Crystal; Symmetry; System; Method; Strain energy [meV atom⁻¹]; Average in-plane normal stress (+ tensile, − compressive) [GPa]
tetragonal CaSnS2; P4/mmm; biaxially strained by -3% in the (001) plane; r2SCAN+rVV10; 23.80; -5.837